Q: What does r2SCAN+D3(BJ) give for Bi2S2ICl in P3m1 (on the lattice of Bi2Se2ICl)?
A: The calculated electronic band gap is 1.17 eV.

Q: What does r²SCAN give for BaAl4Se7 in C2/c, no. 15?
A: The enthalpy of formation is -1.25 eV per atom.

Q: What does BEEF-vdW give for RuPt3 in P4/nmm?
A: The volume per atom is 15.4 Å³ per atom.

Q: What does optB88-vdW give for Mn2Ir in Fd-3m, no. 227?
A: The calculated electronic band gap is 0.00 eV.

Q: What does HSE06 give for La2Zr2O7 in Fd-3m, no. 227?
A: The electron effective mass m* is 0.86 mₑ.

Task: estimate the vdW-DF3-opt2 result for Zr3Ga2 in P4/mbm, no. 127 (remark: doubtful: it includes the strain energy of another functional's geometry).
Answer: enthalpy of formation -0.57 eV per atom

Task: estimate the r²SCAN result for Ni9AuSn2 in P4/mmm, no. 123.
Answer: calculated electronic band gap 0.00 eV

Q: What does AM05 give for FeP3O7 in C222_1, no. 20 (remark: not the ground state; doubtful)?
A: The enthalpy of formation is -1.14 eV per atom.